- hexagonal InGaO3 (space group P63/mmc): derived from a search for surface states (r2SCAN+rVV10) share of the crystal's semilocal gap that the face keeps 67 %
- monoclinic As₄Se₄ (arsenic monoselenide) (space group P2₁/c): derived from a search for surface states (r2SCAN) (remark: may differ on a face or cut of like energy) share of the crystal's semilocal gap that the face keeps 100 %
- Ba3Si2As4 (space group C2/c): derived from a search for surface states (r2SCAN) share of the crystal's semilocal gap that the face keeps 100 %
- CaThN2 (space group R-3m): derived from a search for surface states (r2SCAN) share of the crystal's semilocal gap that the face keeps 92 %
- rhombohedral N₂SrTh (space group R3̄m): derived from a search for surface states (r2SCAN) share of the crystal's semilocal gap that the face keeps 100 %
- orthorhombic CuInMgTe₃ (space group C222₁): derived from a search for surface states (r2SCAN+rVV10) (remark: may differ on a face or cut of like energy) share of the crystal's semilocal gap that the face keeps 94 %
- 14H-carborundum: derived from a search for surface states (r2SCAN) (remark: may differ on a face or cut of like energy) share of the crystal's semilocal gap that the face keeps 46 %
- tetragonal BeP₂Sn (space group I4̄2d): derived from a search for surface states (r2SCAN) (remark: may differ on a face or cut of like energy) share of the crystal's semilocal gap that the face keeps 66 %